Computed values

According to optB88-vdW//rev-vdW-DF2, the reaction NH2* + O* → NH* + OH* on Si-terminated Mo3Si(110) (remark: the same calculation in rev-vdW-DF2 missed its lab check; a lower minimum lies just before the saddle) has a ΔE‡ from the separately adsorbed reactants of 0.69 eV.
At the r2SCAN+rVV10 level, tin-alloyed rutile TiO2 containing 6 Sn in place of Ti per 8 formula units (single SQS, relaxed to zero stress) (remark: not checked against measurements) shows a formation energy from 0.25 rutile TiO2 and 0.75 rutile SnO2 of 72.9 meV per formula unit.
At the r2SCAN+rVV10 level, an adsorbed W monomer on graphene (remark: functionals disagree on its spin) shows a d(ad–C), shortest, most stable site of 2.41 Å, an adsorption height at the most stable site, measured from the clean surface's topmost atom of 2.38 Å, a Bader charge in the most favourable adsorption site of 0.36 e and an absolute Hirshfeld spin moment of the adatom at its most stable site of 5.06 μ_B.
According to ωB97M-V//ωB97X-D3(BJ), the gas-phase dissociative ionization e⁻ + B(iPr)Cl2 → B(iPr)Cl + Cl⁺ + 2 e⁻ (remark: not checked against measurements) has a thermodynamic threshold energy at 0 K of 18.29 eV.